optB88-vdW//rev-vdW-DF2 run on CH3CH(CH3)NH* → CH3CH(CH3)N* + H* on Co/Si-terminated CoSi2(110) (remark: the same calculation in rev-vdW-DF2 missed its lab check) finished: intrinsic activation energy of the surface step, from the adsorbed reactant = 1.14 eV